According to HSE06, neutral Co_Zr (next to 8 Co and 6 Zr) in tetragonal Zr₃Co₂Zn [P4/mmm] (periodic cell with 24 atoms) (remark: doubtful: the cells may be in different spin or electronic states, so their differences needn't come from the stated change) has an average DOS within approximately ±0.4 eV of the Fermi level of 0.453 states/eV per atom and a net magnetic moment of the simulation cell (spin only) of 10.41 Bohr magnetons. According to rev-vdW-DF2, rhombohedral Sc₄Ru₃Ga [R3̄m] has an average DOS within approximately ±0.4 eV of the Fermi level of 0.486 states/eV per atom.